DFT results

Task: estimate the r2SCAN+rVV10 result for a cubic ZrO2 (111) slab model (space group P-43m, 8 cation layers, no substrate) (pristine surface, fixed symmetry) (remark: not checked against measurements; keeps its phase only while its symmetry is held).
Answer: layer-averaged cation Bader charge (cation layer 7, numbered from the side with the higher vacuum level) 2.70 e and layer-averaged cation Bader charge (cation layer 8, numbered from the side with the higher vacuum level) 2.68 e

Task: estimate the r2SCAN+rVV10 result for a free-standing (101) film of 8 cation layers cut from polar orthorhombic (Pca21) Hf0.5Zr0.5O2 (polar axis c, Hf and Zr in alternate planes, bare) (remark: not checked against measurements).
Answer: mean QTAIM charge of the cations in cation plane 7 from the surface at the positive end of the polarization 2.66 e and mean QTAIM charge of the cations in cation plane 8 from the surface at the positive end of the polarization 2.59 e

Q: What does r2SCAN+rVV10 give for a slab model of the monoclinic HfO2 (-101) surface (P21/c, free-standing, 16 cation layers) (unpassivated) (remark: not checked against measurements)?
A: The mean Bader charge of the cations in cation layer 7, counted inward from the surface and averaged over the two faces is 2.65 e and the mean Bader charge of the cations in cation layer 8, counted inward from the surface and averaged over the two faces is 2.65 e.